Formula  Space group  Case  observed  Method  Result
NaInSi2O6  C2/c  spin-unpolarized  NaInSi2O6 (pyroxene, C2/c): density = 4.13 g/cm³ (calculated from X-ray cell)  DFT-r2SCAN  volumetric mass density 4.13 g/cm^3; cohesive energy (E_coh) 5.62 eV per atom
Cd4Zn4SeS7  P1  -  -  r²SCAN+rVV10  volumetric mass density 4.71 g/cm^3; energy above the lowest-energy combination of other phases 11 meV/atom; cohesive energy (E_coh) 3.12 eV per atom
SrLa3Al2Ir2O12  R-3  -  -  DFT-r2SCAN  volumetric mass density 8.06 g/cm^3; energy above the lowest-energy combination of other phases 45 meV/atom; cohesive energy (E_coh) 6.26 eV per atom; electronic density of states at the Fermi level N(E_F) 0.34 per eV per atom
Ti3GeN2  P63/mmc  -  -  DFT-r2SCAN  volumetric mass density 5.83 g/cm^3; energy above the lowest-energy combination of other phases 22 meV/atom; cohesive energy (E_coh) 6.09 eV per atom; electronic density of states at the Fermi level N(E_F) 0.42 per eV per atom
MgAl2SiC3  Pmmn  -  -  DFT-r2SCAN  volumetric mass density 3.08 g/cm^3; cohesive energy (E_coh) 5.37 eV per atom
SnS2  Fd-3m  -  SnS2 (P-3m1): cohesive energy = 3.49 eV per atom (heats of formation); SnS2 (hexagonal, P-3m1): density = 4.51 g/cm³  r²SCAN+rVV10  volumetric mass density 4.36 g/cm^3; energy above the lowest-energy combination of other phases -84 meV/atom; cohesive energy (E_coh) 3.73 eV per atom
Au2MnAl  Fm-3m  -  -  DFT-r2SCAN  volumetric mass density 12.25 g/cm^3; energy above the lowest-energy combination of other phases 16 meV/atom; cohesive energy (E_coh) 3.78 eV per atom; electronic density of states at the Fermi level N(E_F) 0.36 per eV per atom
V3Se4  P63/m  -  -  DFT-PBEsol  volumetric mass density 6.12 g/cm^3; energy above the lowest-energy combination of other phases -32 meV/atom; electronic density of states at the Fermi level N(E_F) 0.68 per eV per atom
Co2Ir3  C2/m  -  -  DFT-r2SCAN  volumetric mass density 17.80 g/cm^3; energy above the lowest-energy combination of other phases 45 meV/atom; cohesive energy (E_coh) 6.12 eV per atom; electronic density of states at the Fermi level N(E_F) 1.09 per eV per atom
AgCr2F7  Imma  -  -  DFT-r2SCAN  volumetric mass density 4.06 g/cm^3; cohesive energy (E_coh) 4.28 eV per atom
Ti3In2Pb  Pmma  -  -  DFT-r2SCAN  volumetric mass density 8.07 g/cm^3; energy above the lowest-energy combination of other phases 55 meV/atom; cohesive energy (E_coh) 3.77 eV per atom; electronic density of states at the Fermi level N(E_F) 0.43 per eV per atom
CaY6ZrON7  P4/mmm  -  -  r²SCAN+rVV10  volumetric mass density 5.74 g/cm^3; energy above the lowest-energy combination of other phases 31 meV/atom; cohesive energy (E_coh) 6.59 eV per atom; electronic density of states at the Fermi level N(E_F) 0.10 per eV per atom
In8Al8SbAs15  P2221  -  -  r²SCAN+rVV10  volumetric mass density 4.83 g/cm^3; energy above the lowest-energy combination of other phases 13 meV/atom; cohesive energy (E_coh) 3.58 eV per atom
Zr3Ir2Au3Cd  Cm  -  -  DFT-r2SCAN  volumetric mass density 13.64 g/cm^3; cohesive energy (E_coh) 5.36 eV per atom; electronic density of states at the Fermi level N(E_F) 0.318 per eV per atom
Tl2La2Ti3O10  I4/mmm  -  -  r²SCAN+U+rVV10  volumetric mass density 7.10 g/cm^3; energy above the lowest-energy combination of other phases -2 meV/atom
Mo6C5  P63/mmc  -  -  DFT-r2SCAN  volumetric mass density 8.79 g/cm^3; energy above the lowest-energy combination of other phases 57 meV/atom; cohesive energy (E_coh) 6.63 eV per atom; electronic density of states at the Fermi level N(E_F) 0.27 per eV per atom
Ta3BeB5  Amm2  -  -  DFT-r2SCAN  volumetric mass density 11.97 g/cm^3; energy above the lowest-energy combination of other phases 24 meV/atom; cohesive energy (E_coh) 7.23 eV per atom; electronic density of states at the Fermi level N(E_F) 0.21 per eV per atom
Zr7MoB16  P6/mmm  -  -  DFT-r2SCAN  volumetric mass density 6.24 g/cm^3; energy above the lowest-energy combination of other phases 23 meV/atom; cohesive energy (E_coh) 6.98 eV per atom; electronic density of states at the Fermi level N(E_F) 0.17 per eV per atom
C40 TaGe2  P6422  -  density = 11.392 g/cm³ (CrSi2 type, X-ray density)  DFT-r2SCAN  volumetric mass density 11.26 g/cm^3; energy above the lowest-energy combination of other phases 26 meV/atom; cohesive energy (E_coh) 5.44 eV per atom; electronic density of states at the Fermi level N(E_F) 0.39 per eV per atom
ZrMnSi  Pnma  -  -  DFT-r2SCAN  volumetric mass density 5.94 g/cm^3; energy above the lowest-energy combination of other phases -78 meV/atom; cohesive energy (E_coh) 5.30 eV per atom; electronic density of states at the Fermi level N(E_F) 0.24 per eV per atom
CsLi3MgTe3  Cmme  -  -  r²SCAN+rVV10  volumetric mass density 3.94 g/cm^3; energy above the lowest-energy combination of other phases 31 meV/atom; cohesive energy (E_coh) 3.08 eV per atom
YTaN2  P63/mmc  -  -  DFT-r2SCAN  volumetric mass density 10.26 g/cm^3; cohesive energy (E_coh) 7.05 eV per atom; electronic density of states at the Fermi level N(E_F) 0.023 per eV per atom
CsNaWOF6  Cmc21  -  -  DFT-r2SCAN  volumetric mass density 4.84 g/cm^3; energy above the lowest-energy combination of other phases -33 meV/atom; cohesive energy (E_coh) 4.78 eV per atom
Na2CdSnSe4  I-4  -  -  r²SCAN+rVV10  volumetric mass density 4.17 g/cm^3; energy above the lowest-energy combination of other phases 34 meV/atom; cohesive energy (E_coh) 3.09 eV per atom
LaPdSbO  P4/nmm  -  -  DFT-r2SCAN  volumetric mass density 7.71 g/cm^3; energy above the lowest-energy combination of other phases 22 meV/atom; cohesive energy (E_coh) 5.35 eV per atom; electronic density of states at the Fermi level N(E_F) 0.43 per eV per atom
TiTaMo4  Cmmm  -  -  DFT-r2SCAN  volumetric mass density 10.60 g/cm^3; energy above the lowest-energy combination of other phases -5 meV/atom; cohesive energy (E_coh) 6.03 eV per atom; electronic density of states at the Fermi level N(E_F) 0.52 per eV per atom
Ga2S3  P63cm  -  Ga2S3 (Cc): density = 3.75 g/cm³, cohesive energy = 3.92 eV per atom (heats of formation)  r²SCAN+rVV10  volumetric mass density 2.82 g/cm^3; energy above the lowest-energy combination of other phases 35 meV/atom; cohesive energy (E_coh) 3.84 eV per atom
ScAlHf2N2  P63/mmc  -  -  DFT-r2SCAN  volumetric mass density 8.88 g/cm^3; energy above the lowest-energy combination of other phases 68 meV/atom; cohesive energy (E_coh) 6.49 eV per atom; electronic density of states at the Fermi level N(E_F) 0.41 per eV per atom
LiIn2SbN4  Pmn21  -  -  r²SCAN+rVV10  volumetric mass density 6.00 g/cm^3; cohesive energy (E_coh) 3.74 eV per atom
Tl3Nb2Se4  R-3m  -  -  r²SCAN+rVV10  volumetric mass density 8.23 g/cm^3; energy above the lowest-energy combination of other phases 46 meV/atom; cohesive energy (E_coh) 4.22 eV per atom; electronic density of states at the Fermi level N(E_F) 0.43 per eV per atom
D019 Mn3Ga  P63/mmc  -  Mn3Ga (tetragonal, I4/mmm): density = 7184 kg/m³ (300 K, from X-ray cell)  DFT-r2SCAN  volumetric mass density 6.70 g/cm^3; energy above the lowest-energy combination of other phases 19 meV/atom; cohesive energy (E_coh) 3.28 eV per atom; electronic density of states at the Fermi level N(E_F) 0.59 per eV per atom
Mn2GeSi4O12  C2  -  -  r²SCAN+U+rVV10  volumetric mass density 3.88 g/cm^3; energy above the lowest-energy combination of other phases 47 meV/atom